TiSe2, two-dimensional crystal / PBEsol / density of states within about 0.2 eV of the Fermi level 0.308 states/eV per atom
Ti3SeS2 (Cm), -0.8% uniaxial strain along [100] / PBEsol (remark: doubtful) / density of states within about 0.2 eV of the Fermi level 0.191 states/eV per atom
Co2NiSi6 (P-3m1), -1.5% biaxial strain in the (0001) plane / r2SCAN+rVV10 / density of states within about 0.2 eV of the Fermi level 0.201 states/eV per atom
ScVSe2Te2 (P-6m2) / WC / density of states within about 0.2 eV of the Fermi level 0.630 states/eV per atom / spin polarisation near the Fermi level 0.99 % / largest spin moment on one atom 1.007 μB
AlPTe4 (I222) / r2SCAN+D3(BJ) / density of states within about 0.2 eV of the Fermi level 0.124 states/eV per atom
AcH2 (Fm-3m), -1.5% uniaxial strain along [111] / LDA+SOC / density of states within about 0.2 eV of the Fermi level 0.300 states/eV per atom / mean Fermi velocity 5.663 10⁵ m/s / energy relative to the unstrained cell 1.274 meV/atom / uniaxial stress, positive in tension -1.658 GPa
rocksalt ZnTe / r²SCAN / density of states within about 0.2 eV of the Fermi level 0.430 states/eV per atom / mean Fermi velocity 6.258 10⁵ m/s
HfWN2 (P-6m2) / PBE / density of states within about 0.2 eV of the Fermi level 0.178 states/eV per atom / mean Fermi velocity 2.841 10⁵ m/s